Computed values

triclinic Cs2NaLi2Br5 [P1], -1.5% [100] uniaxial strain
functional: DFT-HSE06
theoretical direct band gap: 5.475 eV